Simulation summary

MgZr3Ir2NiZn2 (space group Amm2, No. 38) by AM05 (remark: doubtful: it includes the strain energy of another functional's geometry) → formation energy from the elements -0.54 eV atom⁻¹
Pb2IrO4 (space group I4/mmm, No. 139) by DFT-LDA → formation energy from the elements -1.18 eV atom⁻¹
BaLuCuS2Te (space group Cmcm, No. 63) by GGA-PBEsol → formation energy from the elements -1.51 eV atom⁻¹
C22H32S4 (space group P-1, No. 2) by PBEsol+D3(BJ) (remark: doubtful: it includes the strain energy of another functional's geometry) → formation energy from the elements -0.10 eV atom⁻¹